Simulation summary

Within rev-vdW-DF2, ε-indium monoselenide in P6̄m2 ([112̄0] axis strained uniaxially by +2.4%) is found to have a ΔE vs. the undeformed cell of 2.532 meV/atom and a uniaxial tensile stress (negative in compression) of 1.077 GPa.